DFT results

LDA predicts that AgRu (P6̄m2, no. 187) (remark: doubtful) has a DOS within ~0.2 eV of E_F of 1.478 states/eV per atom and a largest on-site spin moment of 0.000 μ_B. PBEsol predicts that CaO₆Sn₂Sr (I4̄2m, no. 121) (remark: doubtful) has a m_h* (harmonic average over directions) of 1.553 m_e. PBEsol predicts that Br₆CuRb₂Sb (P3̄m1, no. 164) has a computed direct band gap of 1.487 eV. PBE gives titanium orthosilicate (TiSiO₄) (F4̄3m, no. 216) (remark: doubtful) a m_h* (harmonic average over directions) of 1.674 m_e.